DFT results

Formula & Symmetry & System & Theory & Remark & Result \\
\hline
In3Al2AsSb4 & Imm2 & neutral Sb-on-In antisite (site 3 of 3), 30-atom cell, from the pure elements & r2SCAN+D4 & doubtful: it includes the strain energy of another functional's geometry & formation energy 1.85 eV \\
tetragonal Nb5Se4 & I4/m & Au_Nb defect (12-fold site), 1 in every 15 substituted & LDA & - & density of states within about 0.4 eV of the Fermi level 0.560 states/eV per atom \\
tetragonal NbRu5Si4 & P4/mmm & (110)-oriented surface, film thickness 8.2 Å & PBEsol & - & work function 4.87 eV \\
monoclinic Hf3Zr3Al2C2 & Cm & - & r2SCAN+SOC & doubtful: it includes the strain energy of another functional's geometry & energy of mixing from Zr3AlC and Hf3AlC in the Cmcm structure 1.071 meV/atom \\
monoclinic Nb2CrFeRu2 & C2/m & - & PET-OMat-S (machine-learned potential) & - & bulk modulus 201 GPa \\
KLaTa2O6 & Fm-3m & - & PBEsol & - & density of states within about 0.4 eV of the Fermi level 0.297 states/eV per atom \\
tetragonal Ti3As & I-4 & Ge_As defect, doped with 12.5% germanium & r2SCAN & - & lattice constant a 10.16 Å; lattice constant c 5.077 Å; mean distance from the doped site to its 9 nearest neighbours 2.646 Å; change in volume per atom 0.210 % \\
YPt2Sn & - & (10-10) thin film, ~12 Å thick, outermost Pt replaced by Au & PBEsol & - & density of states within about 0.2 eV of the Fermi level 0.481 states/eV per atom \\
InGa3P2As2 & Pmm2 & Pb substituting for In (next to 2 As and 2 P), 1 in 4 & WC & doubtful: it includes the strain energy of another functional's geometry & substitution energy 1.47 eV \\
Ba4ZnCuH12 & Cmmm & - & revTPSS & doubtful: it includes the strain energy of another functional's geometry & formation energy -0.37 eV/atom \\
fluorite-type PtSn2 & Fm-3m & (311) surface, 3.9 Å film & r2SCAN & - & mean distance to the nearest neighbour 2.600 Å; distance between the film's outermost nuclei 3.334 Å; shortest distance between two atoms 2.600 Å \\
In3Se & R-3m & (10-10) surface, 4.5 Å film & r2SCAN+D3(BJ) & - & density of states within about 0.2 eV of the Fermi level 0.249 states/eV per atom \\
tetragonal RuCuAl3 & I4mm & neutral Al_Ru defect, supercell of 25 atoms & LDA & - & density of states within about 0.4 eV of the Fermi level 0.280 states/eV per atom \\
orthorhombic La3GeS2 & Immm & - & PET-OMat-S (machine-learned potential) & - & volume 27.3 Å³/atom \\
VMoFe2 & P4/mmm & (110) surface, 7.7 Å film & SCAN+rVV10 & - & density of states within about 0.2 eV of the Fermi level 0.933 states/eV per atom \\
Ag4Zn5Al & P4/mmm & - & PBEsol & - & lattice constant a 2.783 Å; lattice constant c 19.70 Å; density 8.546 g/cm³; mean distance to the nearest neighbour 2.777 Å; shortest distance between two atoms 2.771 Å \\
ScZr4In5 & P4/mmm & - & r2SCAN & - & lattice constant a 3.150 Å; lattice constant c 22.13 Å; density 7.442 g/cm³; mean distance to the nearest neighbour 3.134 Å; shortest distance between two atoms 3.128 Å \\
hexagonal InBi (indium bismuthide) & P63mc & Sn_Bi defect, 1 in every 18 substituted & PBEsol & - & density of states within about 0.4 eV of the Fermi level 0.189 states/eV per atom \\
B11 TiAg & P4/nmm & Sn_Ag defect, 1 in every 16 substituted & r2SCAN & - & density of states within about 0.4 eV of the Fermi level 0.553 states/eV per atom \\
HfTi3C2N2 & P4/mmm & neutral N vacancy (next to 6 Ti), 32-atom cell & r2SCAN & - & density of states within about 0.4 eV of the Fermi level 0.273 states/eV per atom \\
tetragonal AcOCl (actinium oxychloride) & P4/nmm & (100)-oriented surface, film thickness 10.5 Å & HSE06 & - & theoretical band gap 4.85 eV \\
L12 NbRu3 & Pm-3m & Ni_Ru defect, 1 in every 24 substituted & PBEsol & - & substitution energy -0.29 eV \\
NbSe2 & P63/mmc & S substituting for Se (site 2 of 2), 1 in 32 & r2SCAN+D3(BJ) & doubtful: the cells may differ in a second way, such as a distortion that only some of them made, so their differences needn't come from the stated change & density of states within about 0.4 eV of the Fermi level 0.570 states/eV per atom \\
cubic UIr3 & Pm-3m & - & PBEsol & - & density of states within about 0.2 eV of the Fermi level 0.950 states/eV per atom; mean Fermi velocity 2.629 10⁵ m/s \\
monoclinic Sc3NO3 & P21/m & (010)-oriented surface, film thickness 7.8 Å & LDA & - & theoretical smallest direct gap 1.384 eV \\
tetragonal CaPtSiGe2 & I4mm & - & v2-sregTM & - & density of states within about 0.4 eV of the Fermi level 0.311 states/eV per atom \\
cubic TiNbZn4 & F-43m & neutral V_Nb defect, 24-atom cell, chemical potentials of the pure elements & optB88-vdW & doubtful: it includes the strain energy of another functional's geometry & formation energy 1.50 eV \\
rhombohedral Y8GeAs3Te3 & R-3m & neutral C_i defect, 30-atom cell, chemical potentials of the pure elements & r2SCAN & - & formation energy -0.52 eV \\
hexagonal LaSiO3F & P-62m & - & PBEsol & - & mean electron effective mass 0.50 m_e \\
monoclinic Cu2HgSnSSe3 & Cm & As_Se defect (site 1 of 2), 1 in every 12 substituted & r2SCAN+rVV10 & doubtful: it includes the strain energy of another functional's geometry & substitution energy 0.85 eV \\
BaZnGa & P63/mmc & Cs substituting for Ba, 1 in 8 & PBEsol & - & substitution energy 1.63 eV \\
TeI4 & P-1 & - & B3LYP & - & theoretical widest gap near the Fermi level 2.155 eV; theoretical gap between filled and empty levels 2.155 eV \\